At the DFT-PBEsol level, CoNi2IrAl4 (Pmmm) shows a heat of formation of -0.71 eV per atom. According to DFT-r2SCAN, zinc-blende BeSe (F-43m) (+0.8% biaxial strain in the (110) plane) has a mean atomic volume of 17.5 A^3/atom. According to DFT-r2SCAN, InGa7As8 (R3m) has a theoretical density of 5.322 g cm⁻³, an average nearest-neighbor distance ⟨d_NN⟩ of 2.461 Å, a unit-cell parameter a of 4.045 Å, a lattice parameter c of 79.44 Å and an average nearest-neighbor distance at the 4-coordinate As site of 2.480 Å. At the DFT-r2SCAN level, monoclinic CuSc2CrO6 (No. 12) (remark: doubtful: two programs disagree under PBEsol) shows a lattice parameter c of 4.913 Å and a lattice parameter β (conventional cell) of 120.2 deg. According to SOGGA11, rhombohedral ordered Sn0.4Si0.6 (No. 160) has a density of states N(E) averaged over approximately E_F ± 0.2 eV of 0.093 states/eV per atom. At the PET-MAD-S 1.6 (machine-learned potential) level, monoclinic FrNa2I2Br (No. 8) shows a heat of formation of -1.71 eV per atom. According to DFT-PBEsol, ZrPt5 (Cmmm) has a bulk modulus B of 255 GPa. At the rVV10 level, L12 Ni3Pd (No. 221) shows a Θ_D (elastic) of 418.0 K. According to DFT-r2SCAN, Ag2CuAl (P4mm) has a heat of formation of -0.06 eV per atom. At the DFT-PBEsol level, rhombohedral Sc3Al2AgSe8 (No. 160) shows a bulk modulus B of 68 GPa. At the HSE06+D3(BJ) level, triclinic ZrAuCl6 (No. 2) (biaxially strained by -1% in the (010) plane) shows a calculated bandgap of 0.00 eV. At the SevenNet-l3i5 (machine-learned potential) level, rhombohedral VPbO2 (No. 166) (uniaxial ε_[11-20] = +2%, ε_⊥ = 0) shows a wavenumber of the lowest-lying optical phonon at the Brillouin zone centre (negative if imaginary) of 49.58 cm⁻¹. At the SevenNet-0 (machine-learned potential) level, monoclinic YLu3Sb2S2 (No. 8) shows a heat of formation of -1.52 eV per atom. According to DFT-PBEsol, rhombohedral Lu2Se3 (No. 167) (remark: without LO-TO splitting) has a highest optical phonon frequency at Γ of 200 cm⁻¹. At the SevenNet-l3i5 (machine-learned potential) level, tetragonal Nb2MoCo (No. 123) shows a C44 of 24.26 GPa, a Voigt-Reuss-Hill Poisson ratio ν_VRH of 0.444, a longitudinal sound velocity v_l (polycrystalline) of 5.185 km s⁻¹, a polycrystalline shear wave velocity of 1.650 km s⁻¹ and a Θ_D (elastic) of 221.7 K. According to DFT-r2SCAN, cubic ZrFe5 (No. 216) (pressurized to 5 GPa) has a wavenumber of the lowest-lying optical phonon at the Brillouin zone centre (negative if imaginary) of 174.4 cm⁻¹.